Calculated properties

Formula	Symmetry	System	Method	Remark	Mean atomic volume [Å³ per atom]
rhombohedral HfCdO3	R-3, no. 148	-	HSE06	-	13.2
trigonal Zn6AuCa2	P-3m1, no. 164	-	r2SCAN+rVV10+SOC	-	18.0
monoclinic Ga3AlLa4	Cm, no. 8	-	CHGNet 0.3.0 (machine-learned potential)	doubtful: it relaxed to a cell whose proportions differ from the given one's by over 8%	28.3
monoclinic AuKCsP	P21/m, no. 11	-	PBEsol+D3(BJ)	-	28.1
trigonal AlGaSeS	P3m1, no. 156	-	HSE06+D3	-	23.6
monoclinic GaCaH5	P21, no. 4	-	LDA	-	9.7
orthorhombic Tl4O4Cl2IBr	Fmm2, no. 42	-	SevenNet-0+D3(BJ) (machine-learned potential)	-	24.1
tetragonal ZrSe	P4/nmm, no. 129	-	LDA	-	19.2
orthorhombic ZrBiCuS4	Imma, no. 74	0.5 GPa	PBEsol	-	21.4
CdZn3Se2Te2	Pm	-	PET-OMat-S (machine-learned potential)	-	28.1
orthorhombic AuC2N3	Cmcm, no. 63	-	rVV10	-	14.2
Sr2Au3Ge	R-3m	-	SCAN+rVV10	-	21.7